DFT results

Crystal & Space group & Functional & Calculated bandgap energy [eV] \\
\hline
Cu$_{2}$SbTe$_{3}$ & Cc & DFT-r2SCAN & 0.0 \\
Sr$_{2}$Sb$_{2}$O$_{2}$Te$_{3}$ & C2/m & LAK & 0.4 \\
FeCo$_{2}$PdB$_{4}$ & P$\bar{1}$ & DFT-HSE06 & 0.0 \\
Ba$_{8}$Zn$_{4}$N$_{4}$SbAs$_{2}$P & Cm & DFT-HSE06 & 1.3 \\